Computed values

Calculations on a (001) film of CoAl6 (about 13 Å thick) with PBE yield a lattice constant a of 2.788 Å, a b-axis lattice constant of 11.96 Å, a mean nearest-neighbour distance of 2.596 Å and a thickness excluding van der Waals radii of 11.83 Å.